DFT results

Task: estimate the r2SCAN result for BrCs3Mo2O7 in P63/mmc, No. 194.
Answer: electron density of states mass 16 m_e, effective density of conduction states at 300 K 1.5e+21 per cm³, distance to the next conduction band 0.00 eV, hole mass 35 m_e, hole density of states mass 26 m_e and effective density of valence states at 300 K 3.4e+21 per cm³

Task: estimate the r2SCAN result for Li2O3Tc in C2/c, No. 15.
Answer: electron density of states mass 15 m_e, effective density of conduction states at 300 K 1.4e+21 per cm³, distance to the next conduction band of its spin 0.00 eV, hole mass 7.9 m_e, hole density of states mass 8.4 m_e and effective density of valence states at 300 K 6.1e+20 per cm³